First-principles data

## SnAgAuInBi (space group P3m1)
HSE results
remark: doubtful: it includes the strain energy of another functional's geometry
energy of formation: 0.10 eV per atom

## mercury tin sulfide HgSnS (space group P3m1), (11-20)-oriented surface, t_film = 9.9 Å
LAK results
remark: doubtful: it includes the strain energy of another functional's geometry
surface energy: 0.03 J/m²

## strontium bismuth oxide SrBiO3 (space group R3), neutral Sr vacancy (V_Sr) (site 2 of 2), supercell size: 30 atoms, reference: pure elements
MACE-MPA-0 (machine-learned potential) results
defect formation energy: 6.62 eV

## MgCdZn3O5 (space group Cm), neutral Cd-on-Zn antisite (site 3 of 3), 30-atom cell
r²SCAN results
mean outward shift of the defect site's first shell of neighbours: 0.191 Å
largest shift of a host atom: 0.207 Å

## chromium aluminum carbide Cr2AlC (space group R3m), (11-20)-oriented surface, t_film = 7.0 Å
GGA-PBEsol results
mean distance to the nearest neighbour: 2.064 Å
distance between the film's outermost nuclei: 5.705 Å
shortest distance between two atoms: 1.871 Å

## CdIn2SiAs4 (space group I-42m)
GGA-PBEsol results
bulk modulus: 61 GPa

## MgSc3Zn intermetallic (space group Cmcm)
r²SCAN results
energy of formation: -0.15 eV per atom

## Zn8S5Te3 (space group Cm)
r2SCAN+rVV10+SOC results
energy of formation: -0.77 eV per atom

## chromium gallium titanium selenide Cr3GaTiSe8 (space group R3m), neutral Ti-on-Cr antisite (Ti_Cr), supercell size: 26 atoms, reference: pure elements
HSE results
remark: doubtful: it includes the strain energy of another functional's geometry
defect formation energy: -1.33 eV

## La3Rh2NiSn3 intermetallic (space group P-62m)
PET-OMat-S (machine-learned potential) results
energy of formation: -0.82 eV per atom

## gold tin antimonide AuSnSb2 (space group Cmmm), (100)-oriented surface, t_film = 5.9 Å
GGA-PBEsol results
surface energy: 0.37 J/m²

## vanadium hafnium molybdenum oxide V2HfMoO8 (space group Cmm2)
r2SCAN-L results
density of states within about 0.4 eV of the Fermi level: 0.402 states/eV per atom
spin polarisation near the Fermi level: 48.41 %
largest spin moment on one atom: 1.269 μB

## zinc blende GaN, Cr on the Ga site (Cr_Ga), 3.7% Cr-doped
HSE results
remark: doubtful: the cells may be in different spin or electronic states, so their differences needn't come from the stated change
theoretical widest gap near the Fermi level: 1.522 eV
lab value: undoped GaN (zincblende, F-43m): band gap 3.28 eV

## lanthanum cerium indium germanide LaCe3In2Ge4 (space group Amm2)
MACE-MPA-0 (machine-learned potential) results
shear modulus (Hill average): 30.37 GPa
Young's modulus (Hill average): 77.92 GPa
highest zone-centre vibration of the computed cell: 200.8 cm⁻¹
energy of mixing from La2InGe2 and Ce2InGe2 in the P4/mbm structure: 3.206 meV/atom
Poisson's ratio (Hill average): 0.283
longitudinal speed of sound in a polycrystal: 3.746 km/s

## hafnium vanadium carbide Hf4VC5 (space group R-3m), neutral Hf vacancy (Vac_Hf) (site 1 of 2), 30-atom supercell
rev-vdW-DF2 results
density of states within about 0.4 eV of the Fermi level: 0.414 states/eV per atom

## cadmium tin oxide CdSnO3 (space group P2_1/m), (010)-oriented surface, t_film = 11.4 Å
HSEsol results
electron affinity: 4.51 eV